Computed values

PBE0-D3(BJ)/SMD//B3LYP-D4 gives the aqueous cleavage of the Si-N bond of Si(CH3)2(NH2)-NHSiH3 (a cluster model of SiCN) by H2F3⁻ (3 further explicit waters, etchant at 1 mol/L, associative path) (remark: this method missed its lab check) an Int3 adduct free energy vs. free reactants (25 °C) of 0.5 kJ mol⁻¹ and a Gibbs free energy of the product complex relative to the separated reactants at 25 °C of -48.5 kJ mol⁻¹.
ωB97M-V/SMD//B3LYP-D4 gives the aqueous cleavage of the Ge-O bond of Ge(OH)F2-OSiH3 (a cluster model of SiGe's oxide) by HCl (3 further explicit waters, etchant at 1 mol/L, its parts already together, associative path) (remark: this method missed its lab check) an Int3 adduct free energy vs. free reactants (25 °C) of -7.1 kJ mol⁻¹, a ΔG(isolated reactants → Ge–O cleavage TS4) at 25 °C of 10.8 kJ mol⁻¹ and a Gibbs free energy of the product complex relative to the separated reactants at 25 °C of -1.7 kJ mol⁻¹.
ωB97M-V/C-PCM//B3LYP-D4 gives the aqueous-phase reaction of HF$_{2}$⁻ with SiF$_{3}$-SiH$_{2}$F (Si cluster model) that breaks the Si-Si bond (3 further explicit waters, etchant at 1 mol/L, associative path) (remark: this method missed its lab check) an Int3 adduct free energy vs. free reactants (25 °C) of -14.1 kJ mol⁻¹, a Gibbs energy of the fourth transition state relative to the separated reactants (Si-Si breaks and H transfer, 25 °C) of 35.3 kJ/mol and a Gibbs free energy of the product complex relative to the separated reactants at 25 °C of -177.9 kJ mol⁻¹.
PBE0-D3(BJ)/SMD//B3LYP-D4 predicts that Ta–O bond cleavage in TaO(OH)$_{2}$-OTaO(OH)$_{2}$ (Ta$_{2}$O$_{5}$ cluster model) by two HF molecules in aqueous solution (3 further explicit waters, etchant at 1 mol/L, its parts already together, a path on which the metal first binds the new group) (remark: this method missed its lab check; includes the metal's uptake of water; the metal may hold too few waters; forms with a further bridge, which can be much lower, were left out) has a free energy of intermediate 3 with respect to the isolated reactants at 25 °C (bond not yet cleaved, metal bearing a new group other than water) of -115.8 kJ mol⁻¹.
LC-ωPBE-D3(BJ)/SMD//B3LYP-D4 predicts that Si–O bond cleavage in SiF$_{3}$-OSiH$_{3}$ (a cluster model of SiO$_{2}$) by aqueous NH$_{2}$OH attacking through its O atom (3 further explicit waters, etchant at 1 mol/L, associative path) (remark: this method missed its lab check) has an Int3 adduct free energy vs. free reactants (25 °C) of -16.7 kJ mol⁻¹, a ΔG(separated reactants → adduct Int4) at 25 °C of 13.0 kJ mol⁻¹, a G(fifth intermediate, adduct) − G(separated reactants) at 25 °C of 5.4 kJ mol⁻¹, a free energy of the sixth transition state (Si-O bond breaking) relative to the isolated reactants at 25 °C of 16.8 kJ mol⁻¹ and a Gibbs free energy of the product complex relative to the separated reactants at 25 °C of -11.2 kJ mol⁻¹.
LC-ωPBE-D3(BJ)/SMD//B3LYP-D4 gives aqueous Si-O bond cleavage of SiF$_{3}$-OAl(OH)$_{3}$⁻ (Al silicate cluster model) by HF$_{2}$⁻ (3 further explicit waters, etchant at 1 mol/L, associative path) (remark: this method missed its lab check; continuum solvation is poor at so high a charge; includes the metal's uptake of water; the metal may hold too few waters; forms with a further bridge, which can be much lower, were left out) an Int3 adduct free energy vs. free reactants (25 °C) of 6.4 kJ mol⁻¹, a ΔG(isolated reactants → Si–O cleavage TS4) at 25 °C of 34.3 kJ mol⁻¹ and a Gibbs free energy of the product complex relative to the separated reactants at 25 °C of -11.6 kJ mol⁻¹.
DLPNO-CCSD(T)/CBS//B3LYP-D4 plus ωB97M-V/SMD solvation gives Si–N bond cleavage by F⁻ in the silicon nitride cluster model Si(NH$_{2}$)$_{3}$-NH$_{2}$ in aqueous solution (3 further explicit waters, etchant at 1 mol/L, associative path) (remark: this method missed its lab check) an Int3 adduct free energy vs. free reactants (25 °C) of 40.2 kJ mol⁻¹.
r2SCAN-D4/SMD//B3LYP-D4 predicts that the aqueous cleavage of the Sn-O bond of Sn(CH3)(OH)2-OSn(OH)2CH3 (a cluster model of a tin-oxo resist) by HF2⁻ with NH4⁺ (3 further explicit waters, etchant at 1 mol/L, its parts already together, a path on which the metal first binds the new group) (remark: this method missed its lab check; includes the metal's uptake of water; the metal may hold too few waters; forms with a further bridge, which can be much lower, were left out) has a free energy of intermediate 3 with respect to the isolated reactants at 25 °C (bond not yet cleaved, metal bearing a new group other than water) of -85.0 kJ mol⁻¹, a ΔG(isolated reactants → Sn–O cleavage TS4) at 25 °C of -49.5 kJ mol⁻¹ and a Gibbs free energy of the product complex relative to the separated reactants at 25 °C of -64.4 kJ mol⁻¹.
PBE0-D3(BJ)/SMD//B3LYP-D4 gives the aqueous cleavage of the Ta-O bond of TaO(OH)2-OTaO(OH)2 (a cluster model of Ta2O5) by H3PO4 (4 further explicit waters, etchant at 1 mol/L, a path on which the metal first binds the new group) (remark: this method missed its lab check; includes the metal's uptake of water; the metal may hold too few waters; forms with a further bridge, which can be much lower, were left out) a free energy of intermediate 3 with respect to the isolated reactants at 25 °C (bond not yet cleaved, metal bearing a new group other than water) of -82.0 kJ mol⁻¹, a ΔG(isolated reactants → Ta–O cleavage TS4) at 25 °C of -48.5 kJ mol⁻¹ and a Gibbs free energy of the product complex relative to the separated reactants at 25 °C of -68.8 kJ mol⁻¹.